Simulation summary

Crystal & Space group & Method & Result \\
\hline
Sr4CuRh2O9 & No. 5 & r2SCAN+U & computed band gap in the semiconducting spin channel 2.63 eV \\
PdPt3S8 & No. 166 & r2SCAN+rVV10 & computed bandgap 0.57 eV \\
Dy3Tl5 & No. 63 & r²SCAN & intraband plasma frequency 3.16 eV; square root of the mean-square Fermi velocity 4.71 ×10⁵ m/s; resistivity–mean free path product (ρλ) 24.7 ×10⁻¹⁶ Ω m²; minimum unscreened plasma frequency 3.00 eV; maximum Drude plasma frequency 3.34 eV; product of resistivity and electron mean free path along the most favourable axis 23.0 ×10⁻¹⁶ Ω m² \\
Mg3CoRh2Sn3 & No. 189 & r²SCAN & bulk modulus B 103 GPa \\